Q: What does transition-state theory on optB88-vdW//r2SCAN+rVV10 give for bis(ethylcyclopentadienyl)ruthenium adsorbed on a full inhibitor layer of diethyl sulfide (bound by Et2S → C2H5S* + C2H5*; 2.5 per nm²), less one molecule per cell, on clean Ru(0001) (1.57 nm² slab cell, gas phase at 10 Pa) (remark: not checked against measurements; the inhibitors move aside, over an unknown barrier; with estimated vibrations)?
A: The log10 of the equilibrium fractional coverage of the molecular (non-dissociated) precursor state at 250 °C, ignoring its reactions is -3.6.

Task: estimate the transition-state theory on rev-vdW-DF2//r2SCAN+rVV10 result for bis(acetylacetonato)dioxomolybdenum adsorbed on clean Mo(110) (1.54 nm² slab cell, gas phase at 10 Pa) (remark: this method missed its lab check on desorption; the adsorbed molecule has a nearly broken bond).
Answer: log10 of the equilibrium fractional coverage of the molecular (non-dissociated) precursor state at 250 °C, ignoring its reactions 0.0

Q: What does transition-state theory on HSE06-D3(BJ)//r2SCAN+rVV10 give for (1,3-cyclohexadiene)(p-cymene)ruthenium adsorbed on a full inhibitor layer of (dimethylamino)trimethylsilane (bound by SiMe3(NMe2) + H* → SiC3H9* + C2H7N; 2.8 per nm²), less one molecule per cell, on amorphous SiO₂ film surface with an areal OH density of 4.1/nm² (1.45 nm² slab cell, gas phase at 10 Pa) (remark: not checked against measurements; one patch of a glass that a learned potential made; the slab has a lower form; with estimated vibrations)?
A: The log10 of the equilibrium fractional coverage of the molecular (non-dissociated) precursor state at 250 °C, ignoring its reactions is -6.7.

Task: estimate the transition-state theory on optB88-vdW//r2SCAN+rVV10 result for methoxo(methyl)bis(methylcyclopentadienyl)hafnium adsorbed on a full inhibitor layer of aniline (bound by aniline → C6H6N* + ½ H2; 2.0 per nm²), less one molecule per cell, on clean W(110) (1.48 nm² slab cell, gas phase at 10 Pa) (remark: not checked against measurements; with estimated vibrations).
Answer: log10 of the equilibrium fractional coverage of the molecular (non-dissociated) precursor state at 250 °C, ignoring its reactions -1.7